- tetragonal CuGaSe<sub>2</sub> (101) on tetragonal ZnSiAs<sub>2</sub> (101), fit 2: r2SCAN+rVV10 (remark: this method missed its lab check) valence-band edge of the film above that of the substrate -0.23 eV, conduction-band edge of the film above that of the substrate -0.99 eV
- 6H-SiC (000-1) contacted by Sc<sub>5</sub>Pb<sub>3</sub>: r2SCAN with HSE06 band edges (remark: this method failed its lab check) electron barrier height 0.82 eV, hole barrier height 2.09 eV
- tetragonal SnO<sub>2</sub> (110) on chalcopyrite MgGeP<sub>2</sub> (110): r2SCAN+rVV10 with HSE06 band edges valence-band edge of the film above that of the substrate -2.30 eV, conduction-band edge of the film above that of the substrate -1.53 eV
- Ca (111) coating on Ta-terminated Ta<sub>2</sub>B (001) (CuAl2 type): r2SCAN+rVV10 ideal work of separation 2.33 J/m², work of adhesion (lesser of the work of separation and twice the metal surface energy) 1.12 J/m², Young–Dupré contact angle 0 °, interfacial distance 2.92 Å
- P4/nmm LaOF(101) on Im-3m W(110): r2SCAN+rVV10 (remark: this method missed its lab check) bulk static ε<sub>r</sub> of the film material along the surface normal 13.5, clamped-ion bulk permittivity of the film material in the film thickness direction 3.42
- WSi2 on Si(001), with segregated Se: r2SCAN with HSE06 band edges (remark: this method failed its lab check) electron barrier height 0.54 eV, hole barrier height 0.57 eV
- RuAl (110) coating on NaCl (001) (rock salt type): r2SCAN+rVV10 interfacial distance 2.84 Å
- largely disordered BaHf/a-ZrO<sub>2</sub> stack, with 2 interfacial O atoms per nm²: DFT-r2SCAN (remark: a learned potential made the glass) metal work function after separation from the dielectric 2.645 eV, ideal work of separation with unrelaxed surfaces 3.556 J/m²